DFT results

CdSnMgO$_3$ (P4mm)
functional: DFT (r2SCAN)
hole effective mass m$_h$* harmonically averaged over directions: 0.671 m_0

GaVO$_4$ (Cmmm)
functional: LAK
hole effective mass m$_h$* harmonically averaged over directions: 1.754 m_0

MgZn$_2$O$_3$ (P3m1), +3% biaxial strain in the (0001) plane
functional: vdW-DF-C09
hole effective mass m$_h$* harmonically averaged over directions: 0.834 m_0

CdI$_2$, 2D slab
functional: DFT-PBEsol
hole effective mass m$_h$* harmonically averaged over directions: 1.420 m_0
average in-plane Young's modulus of the sheet: 24.24 N/m

HfTiO4 (P-4m2)
functional: DFT (LDA)
remark: doubtful
hole effective mass m$_h$* harmonically averaged over directions: 1.745 m_0

ordered Sc$_{0.25}$Al$_{0.75}$N (Cm), on the lattice of GaAl3N4
functional: DFT-PBEsol
remark: doubtful
hole effective mass m$_h$* harmonically averaged over directions: 4.018 m_0

Cd2SSe (Pm), -1.5% uniaxial strain along [100]
functional: DFT-PBEsol
hole effective mass m$_h$* harmonically averaged over directions: 0.239 m_0
E$_{strain}$: 0.958 meV atom⁻¹
tension-positive uniaxial stress: -0.669 GPa

HfZrO4 (P21/m), -1% biaxial strain in the (010) plane
functional: DFT-PBE
remark: doubtful: the differences between the cells may be largely numerical noise or rounding
hole effective mass m$_h$* harmonically averaged over directions: 1.742 m_0

ordered SnS$_{1.5}$Se$_{0.5}$, 2D slab
functional: DFT-PBEsol
hole effective mass m$_h$* harmonically averaged over directions: 0.443 m_0

MgCdSn2O6 (Pmn21), -1.5% biaxial strain in the (001) plane
functional: DFT-PBEsol
remark: doubtful
hole effective mass m$_h$* harmonically averaged over directions: 2.402 m_0

InGaAlP3 (Imm2)
functional: DFT-PBEsol
hole effective mass m$_h$* harmonically averaged over directions: 0.232 m_0
modulus of rigidity (Hill average): 41.95 GPa
isotropic Young's modulus in the Voigt–Reuss–Hill (VRH) scheme: 106.9 GPa

ordered In$_{0.25}$Ga$_{0.75}$Te$_{0.5}$Se$_{0.5}$ (P3m1)
functional: r²SCAN+D3(BJ)
remark: doubtful: the gap is so narrow that the bands may be inverted
hole effective mass m$_h$* harmonically averaged over directions: 0.132 m_0

CaCdZn$_2$O$_4$ (Amm2), +3% biaxial strain in the (010) plane
functional: DFT-PBEsol
hole effective mass m$_h$* harmonically averaged over directions: 0.524 m_0
E$_{strain}$: 12.84 meV atom⁻¹
avg. in-plane stress (+ = tension): 4.860 GPa

HInO2 (Pmn21), +1.5% uniaxial strain along [001]
functional: DFT-PBEsol
remark: doubtful
hole effective mass m$_h$* harmonically averaged over directions: 1.673 m_0

K$_5$Sr$_2$As$_3$ (I4/mmm)
functional: DFT (LDA)
hole effective mass m$_h$* harmonically averaged over directions: 0.478 m_0

BaSrTi2O6 (P4/mmm)
functional: r²SCAN+D3(BJ)
remark: doubtful
hole effective mass m$_h$* harmonically averaged over directions: 1.191 m_0

ordered Sc$_{0.25}$Ga$_{0.25}$Al$_{0.5}$N (Pm)
functional: DFT-PBE
remark: doubtful
hole effective mass m$_h$* harmonically averaged over directions: 1.558 m_0

Li2H2OS (Pm)
functional: vdW-DF-cx
remark: doubtful
hole effective mass m$_h$* harmonically averaged over directions: 0.807 m_0

ordered Sn$_{0.5}$Si$_{0.25}$Ge$_{0.25}$O$_2$ (Immm), -0.75% biaxial strain in the (001) plane
functional: DFT-PBEsol
hole effective mass m$_h$* harmonically averaged over directions: 1.336 m_0
E$_{strain}$: 2.726 meV atom⁻¹
avg. in-plane stress (+ = tension): -5.200 GPa

SrCaAsI (Pmm2)
functional: optB88-vdW
hole effective mass m$_h$* harmonically averaged over directions: 0.860 m_0

GaTe, 2D slab
functional: revTPSS
remark: doubtful
hole effective mass m$_h$* harmonically averaged over directions: 2.102 m_0

ScGaTe3 (P3m1), on the lattice of ScInTe3
functional: r²SCAN+SOC
remark: doubtful: the gap is so narrow that the bands may be inverted
hole effective mass m$_h$* harmonically averaged over directions: 1.152 m_0

CaCN$_2$ (R$\bar{3}$m), +1.5% shear strain between [0001] and [1-100]
functional: PW91
hole effective mass m$_h$* harmonically averaged over directions: 0.889 m_0

Zr$_2$TiGeO$_8$ (Cm), +1% biaxial strain in the (100) plane
functional: TPSS
remark: doubtful
hole effective mass m$_h$* harmonically averaged over directions: 7.838 m_0